Calculated properties

monoclinic Ni2CaO4 in C2/m, monoclinic / r²SCAN+U / Ni–O nearest-neighbor distance: 1.84 angstrom / Ca–O nearest-neighbor distance: 2.14 angstrom
triclinic Y2SrSi3O10 in P-1, triclinic / r2SCAN / elastic tensor component C11: 237 GPa / elastic tensor component C12: 33.8 GPa / elastic tensor component C13: 38.7 GPa / elastic tensor component C22: 202 GPa / elastic tensor component C23: 55.0 GPa / elastic tensor component C33: 205 GPa
GaHTe in Cm / r²SCAN+rVV10 / 4s orbital population per Ga atom (occupied states): 1.2 / DOS-weighted average of E − E_VBM over occupied Ga 4s states: -6.38 eV / 4p orbital population per Ga atom (occupied states): 1.9 / 1s orbital population per H atom (occupied states): 1.0 / DOS-weighted average of E − E_VBM over occupied H 1s states: -5.68 eV / 5s orbital population per Te atom (occupied states): 1.7
tetragonal Sn2Ni8CoS2 in I-4m2, tetragonal / r2SCAN / magnetic moment: 0.00 μ_B/atom
Hf2MoNi in P4/mmm / r2SCAN / electric field gradient (EFG) Vzz at hafnium nuclei: 9.95 ×10²¹ V/m² / η of the EFG at Hf: 0.00 / magnitude of the Hf quadrupole coupling constant: 811 MHz / highest NQR transition frequency for Hf: 174 MHz / electric field gradient (EFG) Vzz at molybdenum nuclei: 7.26 ×10²¹ V/m² / η of the EFG at Mo: 0.00
CsTmMo2O8 in P-3m1 / r2SCAN / VB1–VB2 splitting: 0.00 eV
tetragonal PuCs4O5 in I4, tetragonal / r²SCAN+U / heat of formation: -2.11 eV/atom
monoclinic Au2CuKS2 in C2/m, monoclinic / r²SCAN+rVV10 / hole mass 8° off the a-axis: 0.36 m_0 / hole effective mass along the b axis: 0.49 m_0 / hole effective mass at 8 degrees from the direction perpendicular to the ab plane: 1.1 m_0
MgRh2Ga in P4/mmm / r2SCAN / real part of the dielectric constant at a wavelength of 633 nm: -1.7 / imaginary part of the relative permittivity at 633 nm: 16
trigonal Sr2BaCs3Cl9 in P-3m1, trigonal / r²SCAN+rVV10 / VB1–VB2 splitting: 0.00 eV
ZrS2 in I4/m / r²SCAN + spin-orbit coupling / hole-band spin splitting: 0.00 meV / valence-band spin-splitting constant: 0.00 eV Å / conduction-band spin splitting Δc: 0.00 meV / coefficient α of the linear-in-k spin splitting in the conduction band: 0.00 eV Å
Ti2PdAu in P4/mmm / r2SCAN / magnitude of the Ti spin magnetic moment with spin-orbit coupling: 0.76 μB
monoclinic Sn3Pb2BaTe6 in C2/m, monoclinic / r²SCAN+rVV10 / electric field gradient (EFG) Vzz at barium nuclei: -2.16 ×10²¹ V/m² / η of the EFG at Ba: 0.69 / magnitude of the Ba quadrupole coupling constant: 12.3 MHz / highest NQR transition frequency for Ba: 6.64 MHz / electric field gradient (EFG) Vzz at lead nuclei: -3.65 ×10²¹ V/m² / η of the EFG at Pb: 0.02
Fe3Al in R-3m / r2SCAN / Fe 3d PDOS at EF (states/eV/Fe atom): 0.46 / Al 3p PDOS at EF (states/eV/Al atom): 0.20
orthorhombic AuYbSi in Imm2, orthorhombic / r2SCAN / Au–Si nearest-neighbor distance: 2.56 angstrom / Yb–Si nearest-neighbor distance: 2.97 angstrom / Yb–Au nearest-neighbor distance: 2.99 angstrom
orthorhombic Ni2LaGe in Pmma, orthorhombic / r2SCAN / average Bader charge of La: 1.44 e / average Bader charge of Ni: -0.36 e / average Bader charge of Ge: -0.72 e